First-principles data

lanthanum molybdenum oxide LaMoO<sub>3</sub> in No. 62 | r2SCAN+U+rVV10 | shear modulus G 69 GPa | modulus of elasticity 183 GPa